NaPt(SO<sub>4</sub>)<sub>2</sub> (C2/m); r²SCAN; site-averaged Pt spin moment (incl. induced contributions): 1 μB
CoNb2O6 (P42/mnm); r2SCAN+U; site-averaged Co spin moment (incl. induced contributions): 3 μB
VP2O7 (P-1); r2SCAN+U; site-averaged V spin moment (incl. induced contributions): 1 μB
Na4NiTeO6 (P-1); r2SCAN+U; site-averaged Ni spin moment (incl. induced contributions): 2 μB